First-principles data

compound; symmetry; case; method; remark; result
MgCuZn2; I4/mmm; -; r²SCAN; -; "density of states within about 0.2 eV of the Fermi level 0.227 states/eV per atom; mean Fermi velocity 11.13 10⁵ m/s; Drude plasma energy (mean over directions) 7.732 eV; Drude plasma energy (in the basal plane) 8.165 eV; Drude plasma energy (along c) 6.785 eV; resistivity times mean free path, ρλ (mean over directions) 10.31 10⁻¹⁶ Ω m²"
HfIr2B2; I4/mmm; -; GGA-PBEsol; -; "density of states within about 0.2 eV of the Fermi level 0.256 states/eV per atom; shear modulus (Hill average) 157.5 GPa; Young's modulus (Hill average) 400.1 GPa; elastic constant C11 456.1 GPa; elastic constant C12 237.5 GPa; elastic constant C13 187.3 GPa"
Y2Pt6B; Fm-3m; constrained to the Y2Ni6B lattice; vdW-DF2; -; density of states within about 0.2 eV of the Fermi level 0.629 states/eV per atom
K2Ag4BiAs; Pmm2; -; AM05+SOC; -; density of states within about 0.2 eV of the Fermi level 0.072 states/eV per atom
Ag5Sn; R32; +3.6% biaxial strain in the (10-10) plane, other dimensions held; HSE12s; doubtful: the k-mesh, or the interpolation on it, may be too coarse; density of states within about 0.2 eV of the Fermi level 0.250 states/eV per atom
Hf3Mo2Pd; P4/mmm; -; r2SCAN-L; -; density of states within about 0.2 eV of the Fermi level 0.972 states/eV per atom
VTi2SiC4; P3m1; -; vdW-DF-cx; -; density of states within about 0.2 eV of the Fermi level 0.346 states/eV per atom
Nd2AuZnSi2; P-6m2; -; WC; -; "density of states within about 0.2 eV of the Fermi level 1.561 states/eV per atom; spin polarisation near the Fermi level 87.28 %; largest spin moment on one atom 3.608 μB"
RuPt2Al4; R-3m; under uniaxial strain of +2% in the [0001] direction; r²SCAN; -; "density of states within about 0.2 eV of the Fermi level 0.243 states/eV per atom; energy relative to the unstrained cell 4.318 meV/atom; uniaxial stress, positive in tension 4.531 GPa"
PtAl; P4/nmm; -; GGA-PBEsol; -; "density of states within about 0.2 eV of the Fermi level 0.276 states/eV per atom; mean Fermi velocity 9.876 10⁵ m/s; Drude plasma energy (mean over directions) 7.361 eV; Drude plasma energy (in the basal plane) 7.324 eV; Drude plasma energy (along c) 7.436 eV; resistivity times mean free path, ρλ (mean over directions) 9.697 10⁻¹⁶ Ω m²"
La2Co4ZnGe3; P-4m2; -; AM05; -; density of states within about 0.2 eV of the Fermi level 0.986 states/eV per atom
Pd2NiSn4; R-3m; -; r²SCAN; -; density of states within about 0.2 eV of the Fermi level 0.354 states/eV per atom
Ag4Pd4Ge; I4/mmm; -; BLYP; -; density of states within about 0.2 eV of the Fermi level 0.391 states/eV per atom
ZrRhPdAl; F-43m; -; GGA-PBEsol; -; "density of states within about 0.2 eV of the Fermi level 0.682 states/eV per atom; mean Fermi velocity 3.945 10⁵ m/s; Drude plasma energy (mean over directions) 4.199 eV; resistivity times mean free path, ρλ (mean over directions) 11.31 10⁻¹⁶ Ω m²"
CrB-type calcium monosilicide; -; -; TPSS; -; "density of states within about 0.2 eV of the Fermi level 0.463 states/eV per atom; mean Fermi velocity 3.750 10⁵ m/s"
SrCr2C2; I4/mmm; -; r2SCAN+rVV10; -; "density of states within about 0.2 eV of the Fermi level 0.510 states/eV per atom; spin polarisation near the Fermi level 26.68 %; largest spin moment on one atom 1.760 μB"
Sc3Ru2Tl; P4/mmm; -; SG4; -; "density of states within about 0.2 eV of the Fermi level 0.464 states/eV per atom; shear modulus (Hill average) 51.74 GPa; Young's modulus (Hill average) 134.7 GPa; elastic constant C11 217.9 GPa; elastic constant C12 70.52 GPa; elastic constant C13 86.50 GPa"
ordered Hf0.5Ti0.5Ag2Al; P-6m2; -; r2SCAN+SOC; -; density of states within about 0.2 eV of the Fermi level 0.472 states/eV per atom
Sc3AlO; Pmmm; -; MS2; -; density of states within about 0.2 eV of the Fermi level 0.529 states/eV per atom
ZrSnSe4; C2/m; constrained to the ZrTiSe4 lattice; r2SCAN-L; -; density of states within about 0.2 eV of the Fermi level 0.182 states/eV per atom
CaYIrRh3; R3m; +2.4% shear, axes [0001] and [1-100]; vdW-DF-cx; -; "density of states within about 0.2 eV of the Fermi level 0.834 states/eV per atom; energy relative to the unstrained cell 1.882 meV/atom; shear stress 1.426 GPa"
IrCuIn2; Pmmm; -; SOGGA; -; "density of states within about 0.2 eV of the Fermi level 0.369 states/eV per atom; mean Fermi velocity 6.416 10⁵ m/s"
Nb2Ru; P-3m1; at 2 GPa; GGA-PBEsol; -; density of states within about 0.2 eV of the Fermi level 0.487 states/eV per atom
TaNbCu3Al3; P4mm; +1.5% biaxial strain in the (001) plane; rev-vdW-DF2; -; density of states within about 0.2 eV of the Fermi level 0.535 states/eV per atom